## Ti diffusion along the coincidence-site-lattice interface between Cu(111) and β-Si3N4(0001), matched at 9:1 surface cells, rotated by 0°, Si3N4 strained by -0.3% and -0.3%
r2SCAN meta-GGA results
remark: this method missed its lab check; an idealized interface; may depend on the cell's width
minimum activation energy over directions, referenced to bulk diffusion: -0.41 eV
segregation-corrected activation energy difference, Qgb + E_seg − Q_bulk (easiest direction): -1.26 eV